Calculated properties

* platinum disulphide (space group P-3m1), nanosheet, 4 layers: DFT (LDA) (remark: doubtful: the gap is so narrow that the bands may be inverted) hole mass (harmonic mean over directions) 1.883 m_e
* diantimony tritelluride (space group Pnma): PBE+D3(BJ) (remark: doubtful: the gap is so narrow that the bands may be inverted) hole mass (harmonic mean over directions) 1.261 m_e; vs measured: Sb2Te3 (R-3m): hole mass 0.34 m_e (lower valence band, pocket principal axis m2)
* Ga2AlInO6 (space group Cm): DFT-PBEsol (remark: doubtful) hole mass (harmonic mean over directions) 3.760 m_e
* BiSb2ScTe6 (space group Pm), nanosheet, 2 layers: PBE+D3(BJ) (remark: doubtful) hole mass (harmonic mean over directions) 0.464 m_e
* Cd5N8W2Zn (space group P1): DFT-PBEsol hole mass (harmonic mean over directions) 1.256 m_e, energy of mixing from Zn3WN4 and Cd3WN4 in the Pmn21 structure 4.142 meV/atom
* GeMg2O8SiZn2 (space group Imm2): DFT-PBEsol hole mass (harmonic mean over directions) 1.166 m_e, energy of mixing from MgZnSiO4 and MgZnGeO4 in the Imma structure 5.506 meV/atom
* Al3InO6 (space group R3): PBEsol+D3 hole mass (harmonic mean over directions) 2.243 m_e, energy of mixing from In2O3 and Al2O3 in the R-3c structure 45.02 meV/atom
* diantimony triselenide (space group Pnma), nanosheet, 1 layer: DFT (LDA) hole mass (harmonic mean over directions) 0.601 m_e
* Pt4SSe3Te4, nanosheet: DFT-PBE hole mass (harmonic mean over directions) 1.039 m_e
* AlInO3 (space group R3c): DFT (r2SCAN) hole mass (harmonic mean over directions) 2.736 m_e
* BaSrCd2As4O14 (space group P1): DFT (LDA) hole mass (harmonic mean over directions) 2.318 m_e
* ILiO4 (space group I4_1/a), nanosheet, 1 layer: PBE+D3(BJ) hole mass (harmonic mean over directions) 2.747 m_e
* CrOCl (space group Pmmn), sheet, 1 layer: DFT-PBE hole mass (harmonic mean over directions) 0.732 m_e, largest spin moment on one atom 3.057 μB
* AlInN3Sc (space group P3m1): DFT-PBEsol (remark: doubtful) hole mass (harmonic mean over directions) 0.686 m_e
* Be2Zn4TeS2Se3 (space group Cm): DFT-PBE (remark: doubtful) hole mass (harmonic mean over directions) 0.340 m_e
* r-boron nitride (space group R3m), nanosheet, 4 layers: rev-vdW-DF2 hole mass (harmonic mean over directions) 1.061 m_e
* 2H-tungsten(IV) telluride, nanosheet, 1 layer: SCAN hole mass (harmonic mean over directions) 0.386 m_e
* Mg2SiGeO6 (space group Cm): DFT-PBEsol hole mass (harmonic mean over directions) 2.734 m_e, highest zone-centre vibration of the computed cell 989.6 cm⁻¹, energy of mixing from MgGeO3 and MgSiO3 in the C2/m structure 10.62 meV/atom
* WSTe (space group P-3m1), sheet, 3 layers: DFT-PBE (remark: doubtful: the gap is so narrow that the bands may be inverted) hole mass (harmonic mean over directions) 0.454 m_e
* Mg2S6SeTeZn6 (space group Cm): DFT-PBE hole mass (harmonic mean over directions) 0.479 m_e, energy of mixing from Zn8S6SeTe and Mg8S6SeTe in the Cm structure 29.25 meV/atom
* F8Mg3Zn (space group Immm): vdW-DF-cx (remark: doubtful) hole mass (harmonic mean over directions) 2.145 m_e
* yttrium orthoniobate (space group P2/c): DFT-PBEsol hole mass (harmonic mean over directions) 1.721 m_e
* Na2AlInSi4O12 (space group C2): DFT (r2SCAN) hole mass (harmonic mean over directions) 2.683 m_e
* MgO4Sr (space group P2_1/c): DFT-PBEsol hole mass (harmonic mean over directions) 2.514 m_e, shear modulus (Hill average) 48.41 GPa, Young's modulus (Hill average) 126.0 GPa, highest zone-centre vibration of the computed cell 914.3 cm⁻¹, Poisson's ratio (Hill average) 0.301, longitudinal speed of sound in a polycrystal 6.445 km/s
* InGa3Se4 (space group Cm), sheet, 2 layers: PBE+D3 hole mass (harmonic mean over directions) 1.839 m_e
* La3LuO6 (space group Cm): DFT-PBE (remark: doubtful) hole mass (harmonic mean over directions) 3.284 m_e
* GeMgO4Zn (space group Imma): RPBE (remark: doubtful) hole mass (harmonic mean over directions) 2.646 m_e
* AlB4InN6 (space group Cm): DFT-PBEsol (remark: doubtful) hole mass (harmonic mean over directions) 1.038 m_e
* Sb2NbVO10 (space group Pm): SCAN (remark: doubtful) hole mass (harmonic mean over directions) 8.001 m_e
* Cd2MgS3 (space group Cm): PBE+D3(BJ) hole mass (harmonic mean over directions) 0.446 m_e
* Nb3O10Ta (space group P1): WC hole mass (harmonic mean over directions) 4.118 m_e
* Al2AsInSb2 (space group Cm): PBE+D4 hole mass (harmonic mean over directions) 0.121 m_e